When a P atom (in PH2; bonded to 2 H, and to 2 Si of the surface) of reacted PH3 (split into PH2 (on Si) and H (on Si)) on clean (010) face of orthorhombic NiSi (Pnma, shortest axis b) (coverage 0.89 per nm²) is calculated with r2SCAN+rVV10 (remark: the thin slab distorts; the surface is metastable, as it has a lower form; other products may be lower), the d(P–H) is 1.42 Å, the interatomic distance of the P-Si bond (adsorbate to substrate) is 2.34 Å and the Δz above the uppermost heavy atom of the adsorbate-free surface is 1.6 Å.

When P on Si's site next to interstitial H in HfSiO4 (I41/amd) (charge 0, Cs symmetry) is calculated with HSE06 at r2SCAN's lattice, the bond length r(P–H) in the defect centre is 1.387 Å.

We ran r2SCAN+rVV10 on a P atom (in HP; bonded to H, and to 2 Ru of the surface) of reacted PH3 (split into HP (on Ru) and 2 × H (on Ru)) on bare RuAl(110) (coverage 1.00 per nm²) (remark: other products may be lower) and found that its d(P–H) is 1.43 Å, its interatomic distance of the P-Ru bond (adsorbate to substrate) is 2.20 Å and its Δz above the uppermost heavy atom of the adsorbate-free surface is 1.7 Å.

We ran hybrid DFT (HSE06) on P on the Se site next to interstitial H in 2H-tungsten(IV) selenide (2H polytype, at the measured lattice, charge 0, C3v symmetry) and found that its bond length r(P–H) in the defect centre is 1.406 Å.